Calculated properties

[GaF6]3- (solvent: water), oct., spin mult. 1; ωB97M-V/SMD//B3LYP-D4 with no outer waters; Wiberg bond order from Ga to F: 0.43